Relaxed structures from a DFT study of the ligand transfer O* + Hacnac → O-H* + acnac* (acnac = 4-iminopent-2-en-2-olate), which hands acnac to a top Hf atom (originally bonded to 6 O) on bare monoclinic HfO2(-111)

They can include metastable forms and reference structures, such as a clean host or a free molecule. Learned potentials proposed many of the starting structures, and made any amorphous part.

A slab (C5H9Hf36NO73), relaxed in r2SCAN+rVV10 with the first 36 atoms held:
124
Lattice="11.8704 0 0 -4.9449 11.0328 0 0 0 27.5" pbc="T T F"
O 7.925 3.174 6
O 2.319 6.852 6
O -3.286 10.529 6
O 10.59 0.415 6.448
O 4.985 4.093 6.448
O -0.62 7.771 6.448
O 4.385 0.5 6.553
O -1.22 4.177 6.553
O 5.045 7.855 6.553
O 8.164 0.628 6.949
Hf 9.442 2.306 6.904
O 2.559 4.306 6.949
Hf 3.837 5.984 6.904
O -3.046 7.983 6.949
Hf -1.768 9.662 6.904
O 1.771 1.988 7.136
O 8.036 5.665 7.136
O 2.431 9.343 7.136
Hf 3.791 2.556 7.16
Hf -1.815 6.234 7.16
Hf 4.451 9.911 7.16
Hf 6.25 0.095 7.445
Hf 0.579 0.316 7.425
Hf 0.645 3.773 7.445
Hf 6.844 3.994 7.425
Hf 6.91 7.45 7.445
Hf 1.239 7.671 7.425
O 5.826 2.099 7.943
O 0.221 5.776 7.943
O 6.486 9.454 7.943
O -0.571 2.208 8.154
O 5.695 5.886 8.154
O 0.089 9.564 8.154
O 8.513 3.061 8.492
O 2.908 6.738 8.492
O -2.697 10.416 8.492
O 3.734 2.899 9.122
O -1.87 6.564 9.133
O 4.398 10.265 9.132
O 6.638 0.174 9.496
O 1.029 3.86 9.494
O 7.3 7.532 9.497
O 0.23 0.265 9.734
O 6.492 3.944 9.732
O 0.89 7.62 9.733
Hf 5.498 2.023 10.041
Hf -0.121 5.694 10.033
Hf 6.141 9.383 10.028
O 4.22 0.424 10.203
O -1.395 4.107 10.209
O 4.872 7.79 10.173
Hf -0.282 2.244 10.271
Hf 5.979 5.918 10.272
Hf 0.374 9.593 10.269
Hf 8.528 3.517 10.515
Hf 2.935 7.226 10.492
Hf -2.667 10.892 10.495
O 9.659 1.671 10.588
O 4.042 5.361 10.59
O -1.574 9.02 10.56
Hf 2.776 3.757 10.736
Hf -2.838 7.431 10.738
Hf 8.364 0.099 10.756
O 1.768 1.838 11.047
O 2.428 9.207 11.049
O 8.027 5.503 11.058
O 7.232 1.919 11.275
O 1.617 5.599 11.276
O -3.992 9.272 11.279
O 4.486 2.878 11.603
O -1.083 6.565 11.649
O 5.169 10.23 11.644
O -0.22 2.76 12.276
O 6.021 6.462 12.27
O 0.38 10.002 12.286
O 3.218 7.274 12.607
O -2.368 10.915 12.611
O 8.83 3.551 12.662
O -3.175 7.355 12.831
O 8.025 0.024 12.858
O 2.462 3.695 12.85
Hf 1.425 1.782 13.332
Hf 7.676 5.457 13.317
Hf 1.998 5.708 13.326
Hf 2.081 9.143 13.329
Hf -3.594 9.354 13.327
Hf 7.625 2.013 13.442
O 6.441 3.815 13.458
O 0.243 0.113 13.607
O 5.632 1.45 13.645
Hf 4.462 3.188 13.597
Hf -1.142 6.9 13.618
Hf 5.148 10.585 13.603
O 0.883 7.483 13.669
Hf -0.534 10.82 13.849
Hf -1.164 3.465 13.864
O 0.098 5.164 13.859
Hf 5.071 7.167 13.86
O 6.383 8.83 13.898
O 9.626 1.555 14.143
O -1.743 8.948 14.244
O -2.34 5.365 14.325
O 3.811 5.38 14.286
O 3.931 9.048 14.338
O 3.252 1.656 14.353
O 0.371 2.609 14.781
O 6.55 6.208 14.776
O 1.013 9.999 14.777
O 7.359 2.242 15.616
H 6.067 3.817 15.771
N 5.094 3.64 16.008
H 4.513 4.476 16.012
H 2.64 10.519 16.297
C 6.978 1.469 16.544
H 2.716 2.562 16.676
H 8.897 0.593 16.769
C 7.854 0.333 16.943
C 4.819 2.637 16.885
C 5.715 1.632 17.17
C 3.455 2.666 17.478
H 5.419 0.89 17.897
H 7.692 0.033 17.977
H 3.272 3.623 17.974
H 3.314 1.86 18.193

A slab (C5H9Hf36NO73), relaxed in r2SCAN+rVV10 with the first 36 atoms held:
124
Lattice="11.8704 0 0 -4.9449 11.0328 0 0 0 27.5" pbc="T T F"
O 7.925 3.174 6
O 2.319 6.852 6
O -3.286 10.529 6
O 10.59 0.415 6.448
O 4.985 4.093 6.448
O -0.62 7.771 6.448
O 4.385 0.5 6.553
O -1.22 4.177 6.553
O 5.045 7.855 6.553
O 8.164 0.628 6.949
Hf 9.442 2.306 6.904
O 2.559 4.306 6.949
Hf 3.837 5.984 6.904
O -3.046 7.983 6.949
Hf -1.768 9.662 6.904
O 1.771 1.988 7.136
O 8.036 5.665 7.136
O 2.431 9.343 7.136
Hf 3.791 2.556 7.16
Hf -1.815 6.234 7.16
Hf 4.451 9.911 7.16
Hf 6.25 0.095 7.445
Hf 0.579 0.316 7.425
Hf 0.645 3.773 7.445
Hf 6.844 3.994 7.425
Hf 6.91 7.45 7.445
Hf 1.239 7.671 7.425
O 5.826 2.099 7.943
O 0.221 5.776 7.943
O 6.486 9.454 7.943
O -0.571 2.208 8.154
O 5.695 5.886 8.154
O 0.089 9.564 8.154
O 8.513 3.061 8.492
O 2.908 6.738 8.492
O -2.697 10.416 8.492
O 3.739 2.901 9.121
O -1.868 6.566 9.13
O 4.395 10.263 9.132
O 6.641 0.178 9.498
O 1.026 3.862 9.494
O 7.3 7.533 9.496
O 0.226 0.266 9.732
O 6.491 3.941 9.734
O 0.889 7.621 9.731
Hf 5.502 2.02 10.037
Hf -0.122 5.697 10.03
Hf 6.14 9.385 10.026
O 4.22 0.425 10.19
O -1.396 4.107 10.212
O 4.871 7.787 10.171
Hf -0.286 2.244 10.279
Hf 5.978 5.917 10.27
Hf 0.377 9.594 10.272
Hf 8.529 3.514 10.516
Hf 2.936 7.226 10.496
Hf -2.667 10.897 10.492
O 9.653 1.671 10.589
O 4.044 5.354 10.596
O -1.568 9.022 10.57
Hf 2.765 3.758 10.723
Hf -2.839 7.437 10.732
Hf 8.361 0.096 10.763
O 1.766 1.839 11.035
O 8.032 5.502 11.052
O 2.428 9.2 11.052
O 7.226 1.923 11.289
O 1.615 5.604 11.275
O -3.989 9.281 11.272
O 4.475 2.859 11.607
O -1.08 6.565 11.642
O 5.169 10.229 11.638
O -0.227 2.752 12.284
O 6.035 6.475 12.262
O 0.395 10.047 12.283
O 3.23 7.256 12.616
O -2.362 10.926 12.611
O 8.841 3.557 12.678
O 2.438 3.693 12.824
O -3.171 7.367 12.816
O 8.021 0.021 12.858
Hf 1.43 1.783 13.332
Hf 7.684 5.465 13.305
Hf 2.014 5.695 13.322
Hf -3.587 9.361 13.32
O 6.428 3.833 13.431
Hf 2.081 9.154 13.351
Hf 7.626 2.017 13.455
O 0.249 0.11 13.614
Hf 4.459 3.224 13.563
Hf -1.134 6.926 13.601
O 0.891 7.481 13.647
Hf 5.151 10.571 13.598
O 5.661 1.481 13.742
Hf -1.167 3.499 13.876
O 0.107 5.171 13.887
Hf 5.085 7.164 13.855
O 6.393 8.823 13.887
Hf -0.524 10.844 13.853
O 9.633 1.514 14.139
O 3.864 5.303 14.233
O -1.737 8.954 14.236
O 3.267 1.686 14.34
O -2.331 5.404 14.31
O 3.942 9.032 14.33
O 0.388 2.61 14.784
O 6.576 6.226 14.771
O 0.996 9.988 14.779
O 7.673 2.582 15.572
H 5.474 4.458 15.893
H 9.596 2.371 16.05
H 5.222 2.694 16.23
N 10.118 3.17 16.412
C 7.218 3.42 16.407
H -0.753 3.03 16.525
C 5.744 3.604 16.535
C 9.47 4.125 17.112
H -0.882 5.596 17.061
C 8.095 4.22 17.17
H 5.448 3.87 17.55
H 7.666 5.008 17.772
C -1.527 5.114 17.802
H -2.11 5.877 18.311
H -0.873 4.616 18.523

A slab (C5H9Hf36NO73), relaxed in r2SCAN+rVV10 with the first 36 atoms held:
124
Lattice="11.8704 0 0 -4.9449 11.0328 0 0 0 27.5" pbc="T T F"
O 7.925 3.174 6
O 2.319 6.852 6
O -3.286 10.529 6
O 10.59 0.415 6.448
O 4.985 4.093 6.448
O -0.62 7.771 6.448
O 4.385 0.5 6.553
O -1.22 4.177 6.553
O 5.045 7.855 6.553
O 8.164 0.628 6.949
Hf 9.442 2.306 6.904
O 2.559 4.306 6.949
Hf 3.837 5.984 6.904
O -3.046 7.983 6.949
Hf -1.768 9.662 6.904
O 1.771 1.988 7.136
O 8.036 5.665 7.136
O 2.431 9.343 7.136
Hf 3.791 2.556 7.16
Hf -1.815 6.234 7.16
Hf 4.451 9.911 7.16
Hf 6.25 0.095 7.445
Hf 0.579 0.316 7.425
Hf 0.645 3.773 7.445
Hf 6.844 3.994 7.425
Hf 6.91 7.45 7.445
Hf 1.239 7.671 7.425
O 5.826 2.099 7.943
O 0.221 5.776 7.943
O 6.486 9.454 7.943
O -0.571 2.208 8.154
O 5.695 5.886 8.154
O 0.089 9.564 8.154
O 8.513 3.061 8.492
O 2.908 6.738 8.492
O -2.697 10.416 8.492
O 3.73 2.88 9.128
O -1.874 6.548 9.13
O 4.39 10.24 9.127
O 6.634 0.174 9.498
O 1.025 3.862 9.499
O 7.297 7.528 9.497
O 0.224 0.268 9.735
O 6.494 3.94 9.728
O 0.887 7.613 9.725
Hf 5.491 2.023 10.033
Hf -0.119 5.696 10.031
Hf 6.15 9.378 10.021
O 4.227 0.427 10.238
O -1.389 4.104 10.234
O 4.882 7.78 10.214
Hf -0.289 2.246 10.313
Hf 5.976 5.909 10.272
Hf 0.372 9.582 10.272
Hf 8.539 3.521 10.51
Hf 2.936 7.211 10.497
O -1.578 9.023 10.542
Hf -2.675 10.898 10.495
O 9.64 1.665 10.575
O 4.03 5.353 10.558
Hf 8.364 0.078 10.743
Hf 2.76 3.758 10.736
Hf -2.837 7.434 10.732
O 1.764 1.841 11.045
O 2.422 9.184 11.046
O 8.028 5.5 11.056
O 7.226 1.923 11.278
O 1.612 5.599 11.288
O -3.988 9.283 11.266
O 4.519 2.932 11.61
O -1.067 6.592 11.631
O 5.172 10.234 11.614
O -0.273 2.688 12.333
O 5.985 6.332 12.298
O 0.36 9.931 12.303
O 3.209 7.244 12.628
O -2.374 10.916 12.613
O 8.805 3.557 12.679
O 2.432 3.674 12.831
O -3.183 7.361 12.803
O 3.047 10.998 12.823
Hf 7.677 5.433 13.332
Hf 1.996 5.672 13.343
Hf 2.085 9.115 13.347
Hf -3.591 9.346 13.321
Hf 1.382 1.785 13.365
Hf 7.619 1.977 13.37
O 5.628 1.432 13.605
Hf 4.458 3.202 13.578
Hf -1.131 6.915 13.595
Hf 5.151 10.532 13.571
O 0.247 0.078 13.67
O 6.479 3.751 13.715
O 0.899 7.461 13.735
O 0.08 5.14 13.845
O 6.373 8.778 13.799
Hf -0.543 10.817 13.832
Hf 5.08 7.117 13.883
O 9.603 1.459 14.049
Hf -1.216 3.465 14.001
O 3.857 5.278 14.244
O -1.741 8.947 14.246
O -2.342 5.44 14.286
O 3.935 9.02 14.349
O 3.273 1.679 14.351
O 0.366 2.609 14.821
O 6.609 6.26 14.793
O 1.039 10.054 14.797
H 7.046 0.429 15.654
N 7.484 1.355 15.799
H 8.504 1.401 15.787
O 9.393 3.292 15.903
H 4.81 1.752 16.238
C 6.854 2.193 16.684
C 8.664 3.899 16.729
H 8.516 5.988 16.692
C 5.487 1.776 17.1
C 7.41 3.359 17.143
H -1.738 5.394 17.132
C 9.065 5.232 17.266
H 5.506 0.758 17.497
H 5.071 2.453 17.842
H 6.821 3.952 17.829
H 8.784 5.337 18.314
